Calculated properties

Formula & System & Method & Remark & Shortest pseudocubic lattice parameter [Å] & Intermediate edge length of the pseudocubic cell [Å] & Largest pseudocubic lattice parameter [Å] \\
\hline
gallium-doped Hf0.5Zr0.5O2 in the polar Pca2_1 phase, Ga on 6.25% of cation sites with compensating V_O on 1.56% of O sites & clamped to the polar phase's (001) plane at +3% biaxial strain, in its own lowest orientation, one quasi-random Hf15Zr15Ga2O63 cell & r²SCAN & not checked against measurements & 4.964 & 5.189 & 5.422 \\
monoclinic (P21/c) HfO2 with Er on 6.25% of the cation sites and compensating vacancies on 1.56% of the O sites & clamped to the polar phase's (111) plane at +2% biaxial strain, in its own lowest orientation, one quasi-random Hf30Er2O63 cell & r²SCAN & not checked against measurements & 4.977 & 5.138 & 5.315 \\
Ti-doped m-HfO2 (P21/c), 6.25 cat% Ti & clamped to the polar phase's (001) plane at -3% biaxial strain, in its own lowest orientation, one quasi-random Hf30Ti2O64 cell & r2SCAN+rVV10 & not checked against measurements & 4.849 & 5.065 & 5.362 \\
Pbcn HfO2 & stress-free & GGA-PBEsol & - & 4.905 & 5.200 & 5.715 \\
Ce-doped m-Hf0.5Zr0.5O2 (P21/c), 6.25 cat% Ce & clamped to the polar phase's (111) plane at +2% biaxial strain, in its own lowest orientation, one quasi-random Hf15Zr15Ce2O64 cell & GGA-PBEsol & not checked against measurements & 4.974 & 5.127 & 5.340 \\
non-polar orthorhombic (Pbcn) HfO2 with La on 3.12% of the cation sites, Gd on 3.12% of the cation sites and compensating vacancies on 1.56% of the O sites & stress-free, one quasi-random Hf30LaGdO63 cell & r²SCAN & not checked against measurements & 4.950 & 5.240 & 5.720 \\
t-phase ZrO2 (P42/nmc) with 3.12% Ca (cation-site basis) and 1.56% compensating O vacancies (O-site basis) & clamped to the polar phase's (111) plane at 0% biaxial strain, in its own lowest orientation, one quasi-random Zr31CaO63 cell & r²SCAN & not checked against measurements & 5.106 & 5.107 & 5.223 \\
polar orthorhombic (Pca21) HfO2 with Si on 6.25% of the cation sites & clamped to the polar phase's (001) plane at -1% biaxial strain, in its own lowest orientation, one quasi-random Hf30Si2O64 cell & LDA & not checked against measurements & 4.899 & 5.003 & 5.155 \\
yttrium and tantalum co-doped o-HfO2 (Pbcn), dopant contents 3.12% Y and 3.12% Ta of cation sites & stress-free, one quasi-random Hf30YTaO64 cell & LDA & not checked against measurements & 4.890 & 5.151 & 5.645 \\
(Y, Nb) co-doped monoclinic ZrO2 (P21/c) with 6.25% Y and 6.25% Nb on the cation sites & clamped to the polar phase's (001) plane at -2% biaxial strain, in its own lowest orientation, one quasi-random Zr28Y2Nb2O64 cell & LDA & not checked against measurements & 4.923 & 5.112 & 5.322 \\
t-phase ZrO2 (P42/nmc) with 18.8% La (cation-site basis) and 4.69% compensating O vacancies (O-site basis) & stress-free, one quasi-random Zr26La6O61 cell & LDA & not checked against measurements; the tetragonal cell is distorted, and is tetragonal only on average; nearer to cubic than to tetragonal & 5.143 & 5.152 & 5.167 \\
t-phase HfO2 (P42/nmc) with 6.25% Co (cation-site basis) and 3.12% compensating O vacancies (O-site basis) & stress-free, one quasi-random Hf30Co2O62 cell & r2SCAN+rVV10 & not checked against measurements; the tetragonal cell is distorted, and is tetragonal only on average & 5.054 & 5.060 & 5.137 \\
t-phase ZrO2 (P42/nmc) with 18.8% Dy (cation-site basis) and 4.69% compensating O vacancies (O-site basis) & stress-free, one quasi-random Zr26Dy6O61 cell & HSE06 & not checked against measurements; the tetragonal cell is distorted, and is tetragonal only on average; nearer to cubic than to tetragonal & 5.147 & 5.153 & 5.154 \\
barium-doped HfO2 in the polar Pca2_1 phase, Ba on 3.12% of cation sites with compensating V_O on 1.56% of O sites & clamped to the polar phase's (001) plane at +1% biaxial strain, in its own lowest orientation, one quasi-random Hf31BaO63 cell & GGA-PBEsol & not checked against measurements & 5.001 & 5.071 & 5.301 \\
monoclinic (P21/c) ZrO2 with Gd on 6.25% of the cation sites, Ge on 3.12% of the cation sites and compensating vacancies on 1.56% of the O sites & stress-free, one quasi-random Zr29Gd2GeO63 cell & LDA & not checked against measurements & 5.118 & 5.188 & 5.261 \\
antipolar orthorhombic (Pbca) ZrO2 with Ba on 3.12% of the cation sites and compensating vacancies on 1.56% of the O sites & stress-free, one quasi-random Zr31BaO63 cell & r2SCAN+rVV10 & not checked against measurements & 5.034 & 5.116 & 5.283 \\